r2SCAN meta-GGA run on Cu2MgCaSi2 (P-3m1) finished: formation energy = -0.32 eV per atom